formula	space group	system	theory	remark	highest optical phonon frequency at Γ [cm-1]
cubic TaBiBa$_{2}$O$_{6}$	-	-	PBEsol	without LO-TO splitting	804
AlTlCu$_{2}$S$_{3}$Se	P1, #1	-	r2SCAN	without LO-TO splitting	412
B$_{2}$PN	R3m, #160	-	LDA	without LO-TO splitting	1008
SnHfS$_{3}$Te	P3m1, #156	-	r²SCAN+D3(BJ)	without LO-TO splitting	320
Li$_{2}$HfI$_{6}$ (lithium hafnium iodide)	P$\bar{3}$1m, #162	-	HSE06+D3	without LO-TO splitting	243
Sr3Hf2PbO9	P-3m1	-	PBEsol0	without LO-TO splitting	873
L10 PtFe	-	-	LDA	without LO-TO splitting	245
NbTaAsP	Pc, #7	under biaxial strain of +1% in the (010) plane	SOGGA	without LO-TO splitting	378
intermetallic Au$_{2}$AgCu	Cmmm, #65	-	HSE06	without LO-TO splitting	189
A15 SnZr$_{3}$	-	-	PET-OMAD-S (machine-learned potential)	without LO-TO splitting	204
Ru$_{4}$La$_{4}$Si$_{3}$Ge	I4mm, #107	pressurized to 1.5 GPa	PBEsol	without LO-TO splitting	361
A15 V3Ga	Pm-3n	+3.6% shear strain between [110] and [001]	r2SCAN	without LO-TO splitting	266